DFT results

With DFT-HSE06, we obtain for NaBeAs (space group P63/mmc) a calculated band gap Eg of 2.0 eV.

Calculations on MgZrPd2 (space group Fm-3m) with DFT-r2SCAN yield a density of states within about 0.2 eV of the Fermi energy of 0.609 states/eV per atom, an average Fermi velocity of 5.462 10⁵ m/s, a Drude plasma energy ħω_p averaged over directions of 5.564 eV and a bulk resistivity × MFP, directional mean of 9.550 10⁻¹⁶ Ω m².

Calculations on Sn5GeSe6 (space group C2/m) with DFT-PBEsol yield a V/N of 26 Å³/atom.

Calculations on Bi2OS2 (space group Ibam) with DFT-PBEsol yield a V/N of 21 Å³/atom.

Calculations on TiCuB (space group Cmcm) (-2.25% biaxial strain parallel to (001), zero out-of-plane strain) with DFT-r2SCAN yield a wavenumber of the lowest-lying optical phonon at the Brillouin zone centre (negative if imaginary) of 196.8 cm^-1.

With r2SCAN-L, we obtain for SnSi4C (space group Cm) a calculated band gap Eg of 0.0 eV.

With TPSS, we obtain for Mg3Be2CdTe6 (space group Cm) (remark: doubtful: it includes the strain energy of another functional's geometry) an E_form of -0.6 eV per atom.

Calculations on wurtzite aluminium arsenide with vdW-DF3-opt1 yield an E_form of -0.5 eV per atom. Experimentally, AlAs (F-43m) has a formation enthalpy of -27.8 kcal/mol, or -0.603 eV/atom (298 K).